- single gas-phase pair of neutral Ag and Os atoms, lowest-lying state found, taken as positive with the positive pole at Os: scalar-relativistic r²SCAN dipole moment with the atoms 0.4 Å apart -0.84 D, dipole moment with the atoms 0.45 Å apart 1.12 D, dipole moment with the atoms 0.5 Å apart -0.14 D, dipole moment with the atoms 0.6 Å apart 0.47 D, dipole moment with the atoms 0.7 Å apart 1.40 D, dipole moment with the atoms 0.8 Å apart 0.92 D
- gaseous HfCl3(OMe): PBE0-D3(BJ) molecular dipole moment 3.25 D, ε_HOMO -9.13 eV, calculated HOMO/LUMO gap, ΔE_H-L 7.85 eV, ZPE 118.8 kJ mol⁻¹, molar entropy under standard conditions of pressure, 298 K 417 J/(mol K), calculated harmonic wavenumber of the strongest IR absorption band 1232 cm⁻¹
- an isolated pair of neutral O and Hg atoms, lowest electronic state found, positive if the Hg end is positive: scalar-relativistic r²SCAN dipole moment with the atoms 1.8 Å apart 4.43 D, dipole moment with the atoms 2 Å apart 1.69 D
- gaseous SbCl3(NMe3): PBE0-D3(BJ) molecular dipole moment 6.43 D, ε_HOMO -7.34 eV, calculated HOMO/LUMO gap, ΔE_H-L 5.80 eV, ZPE 331.3 kJ mol⁻¹, molar entropy under standard conditions of pressure, 298 K 469 J/(mol K), calculated harmonic wavenumber of the strongest IR absorption band 3006 cm⁻¹